Calculated properties

Compound, Space group, Case, Method, Average nearest-neighbor outward relaxation at the defect site [Å], Maximum displacement of a host atom from its unrelaxed position [Å]
hexagonal Sc₃Ni₂In₄, P-6, "neutral antisite Ni on the In sublattice (Ni(In)) (11-fold site), simulation box of 27 atoms", r²SCAN, -0.094, 0.169
TiClI2, Cmcm, "neutral Ti vacancy, 32-atom cell", r²SCAN+D3(BJ), 0.114, 0.312
rhombohedral zirconium monophosphide (ZrP), R3m, "neutral missing P atom (V(P)) (site 2 of 2), simulation box of 28 atoms", r²SCAN, 0.007, 0.060
cubic ZrAuCu₄, F-43m, "neutral missing Au atom (V(Au)), simulation box of 24 atoms", r²SCAN, -0.018, 0.041